First-principles data

Q: What does r²SCAN give for an In atom (bonded to 6 O; 3.81 Å from the defect) at an O vacancy (charge 0; the missing O was bonded to 2 In and 1 Ga; nearest metals In at 1.7 Å, In at 1.9 Å, Ga at 2.6 Å, Ga at 3.1 Å and Ga at 3.4 Å) in amorphous multicomponent oxide with In, Ga and Zn cations in a mole ratio of 3:2:1 (remark: such values missed their lab check, which had only other elements; a learned potential made the glass)?
A: The ¹¹⁵In NQCC (C_Q) is -161 MHz and the EFG tensor asymmetry is 0.30.

Q: What does LAK on r²SCAN geometries give for an In atom (bonded to 6 O at 2.09 to 2.40 Å) in amorphous In-Zn oxide (In:Zn = 2:1) (defect-free, quenched sample 6) (remark: such values missed their lab check, which had only other elements; a learned potential made the glass)?
A: The ¹¹⁵In NQCC (C_Q) is -270 MHz.

Task: estimate the r²SCAN result for an In atom (with a share of the trapped electrons; neighbours O at 2.07, 2.13, 2.15 and 2.45 Å; nearest metal In at 2.91 Å; 2.76 Å from the defect) at interstitial H (charge -1; as a hydroxyl; nearest metals Ga at 2.7 Å, Ga at 2.7 Å, In at 2.8 Å, In at 2.8 Å and Ga at 3.2 Å) in a-InGaO (In:Ga = 3:1) (remark: such values missed their lab check, which had only other elements; a learned potential made the glass; metals trap two of the electrons, and in HSE06 such forms are almost never as stable as charge +1; includes a lasting rearrangement of the glass).
Answer: ¹¹⁵In NQCC (C_Q) 225 MHz and EFG tensor asymmetry 0.77

Q: What does HSE06 on r²SCAN geometries give for an In atom (bonded to 5 O; 2.89 Å from the defect) at an O vacancy (charge +2; the missing O was bonded to 2 In, 1 Ga and 1 Zn; nearest metals In at 2.3 Å, Zn at 2.3 Å, In at 2.9 Å, Ga at 2.9 Å and Ga at 3.4 Å) in amorphous In-Ga-Zn oxide (In:Ga:Zn = 2:3:1) (remark: such values missed their lab check, which had only other elements; a learned potential made the glass)?
A: The ¹¹⁵In NQCC (C_Q) is 202 MHz.

Task: estimate the LAK on r²SCAN geometries result for an In atom (with a share of the trapped electrons; neighbours O at 2.12, 2.19, 2.25 and 2.57 Å; nearest metal In at 2.81 Å; 5.16 Å from the defect) at interstitial H (charge -1; as a hydroxyl; nearest metals Ga at 2.4 Å, In at 2.6 Å, Ga at 2.8 Å, In at 3.0 Å and In at 3.1 Å) in amorphous In-Ga oxide (In:Ga = 2:1) (remark: such values missed their lab check, which had only other elements; a learned potential made the glass; metals trap two of the electrons, and in HSE06 such forms are almost never as stable as charge +1).
Answer: ¹¹⁵In NQCC (C_Q) -423 MHz and EFG tensor asymmetry 0.25